r²SCAN gives a BiCuSF2(110) slab (Cmcm, orthorhombic) (t_film = 3.7 Å) an EA of 3.17 eV.

PBEsol+SOC gives the neutral vanadium vacancy in VInO4 (Pnc2, orthorhombic) (24-atom supercell) a net μ_spin per cell of 4.999 μ_B, a maximum atom-resolved spin moment of 0.711 μ_B and a max. abs. orbital moment on a single atom of 0.006 μ_B.

r²SCAN gives the (110) surface of KTlCl2 (Fm-3m) (8.0 Å film) a calculated direct band gap of 3.836 eV.

r²SCAN predicts that InNi6Sb (P-6m2, hexagonal) has a lattice parameter along the a axis of 5.246 Å and a cell length c of 4.205 Å.

r2SCAN+SOC predicts that a Zn5TiHf4(110) slab (P4/mmm, tetragonal) (t_film = 4.6 Å) (remark: doubtful: it includes the strain energy of another functional's geometry) has a γ_surf of 1.99 J/m².

As measured, Al3Co (phase not stated) has a formation enthalpy of -36.4 kcal/mol, or -0.395 eV/atom (298 K). PET-OMat-S (machine-learned potential) gives Al3Co (P4_2/mnm, tetragonal) a formation energy per atom of -0.39 eV/atom.

r²SCAN gives the (100) surface of Ni2CuAl (I-4m2) (5.3 Å film) a density of states within about 0.2 eV of the Fermi energy of 0.736 states/eV per atom.

r²SCAN gives the (110) surface of MgRuIn2 (Cmcm) (9.7 Å film) a density of states within about 0.2 eV of the Fermi energy of 0.610 states/eV per atom.

r²SCAN predicts that substitutional S on the O site in anti-CdI2-type Ti2O (substitution level 1/9) has a substitutional energy of 4.02 eV.

HSE12s gives a neutral Ta-on-Mo antisite defect in MoTa7 (P2/m, monoclinic) (32-atom supercell) a density of states within about 0.4 eV of the Fermi energy of 1.011 states/eV per atom.

When Cu0.2Au0.8 (alloy) is measured, the mean surface energy is 1.14 J/m² (1123 K). PET-OMat-S (machine-learned potential) predicts that the (100) surface of Au4Cu (I4/m) (9.6 Å film) has a γ_surf of 1.04 J/m².

HSE gives CsBC4N4 (C2/c) a lattice parameter along the a axis of 7.458 Å and a cell length c of 15.72 Å.

r²SCAN predicts that substitutional Ge on the B site in AlIn2BAs4 (Amm2, orthorhombic) (substitution level 1/4) has a lattice parameter along the a axis of 4.069 Å, a b-axis lattice constant of 8.046 Å, a cell length c of 11.58 Å, a ⟨d⟩ from the doped site to its 4 NNs of 2.608 Å and a relative change in mean atomic volume of 3.017 %.

GGA-PBEsol gives a neutral Cd vacancy (site 1 of 2) in MgCd2S3 (P3m1) (24-atom cell, from the pure elements) (remark: doubtful) an energy of formation of 4.17 eV.

r2SCAN+D3(BJ)-ATM predicts that the neutral Pd vacancy in Al4CuPdCa2 (Amm2, orthorhombic) (32-atom supercell) has a density of states within about 0.4 eV of the Fermi energy of 0.365 states/eV per atom.

MS-PBEl gives a TiCs2F6(110) slab (Fm-3m, cubic) (t_film = 12.7 Å) a valence band maximum below the vacuum level of 8.12 eV.

DFT-LDA gives substitutional P on the O site (6-fold site) in TiNaCsO3 (Cmcm, orthorhombic) (substitution level 1/18) (remark: doubtful: it includes the strain energy of another functional's geometry) a substitutional energy of 7.45 eV.

HSE06+D3 predicts that a two-dimensional crystal of BiScTe3 (R3m, rhombohedral) (1 layer thick) (remark: doubtful) has a valence band maximum below the vacuum level of 6.35 eV.

GGA-PBEsol gives Al2Ga3N2Sb3 (Cm, monoclinic) a V/N of 20.1 A^3/atom.

PET-MAD-S 1.6 (machine-learned potential) gives an In2PSb(100) slab (Ima2, orthorhombic) (t_film = 10.9 Å) a γ_surf of 0.51 J/m².

MACE-MPA-0 (machine-learned potential) gives a neutral Cd-on-Mg antisite defect (site 2 of 2) in Zn5CdMg2O8 (P3m1, trigonal) (48-atom host supercell, chemical potentials taken from the elemental phases) an energy of formation of 3.43 eV.

r²SCAN predicts that a neutral In-on-Au antisite defect in InCu2Au (I-4m2, tetragonal) (36-atom supercell) has an average outward relaxation of the first-neighbor shell around the defect of 0.033 Å and a largest atomic shift in the host crystal of 0.103 Å.

r²SCAN gives a (100) film of TiMo2Al2 (about 10 Å thick (on the ordered crystal's own axes), with Pt for the outermost Al) a density of states within about 0.2 eV of the Fermi energy of 0.865 states/eV per atom.

MACE-MPA-0 (machine-learned potential) gives Ta3WC3 (R3m) a Voigt–Reuss–Hill shear modulus of 56.59 GPa, an E_VRH of 159.6 GPa, a stiffness matrix element C11 of 508.5 GPa, a stiffness matrix element C12 of 207.7 GPa, a stiffness matrix element C13 of 206.2 GPa and a stiffness matrix element C33 of 425.4 GPa.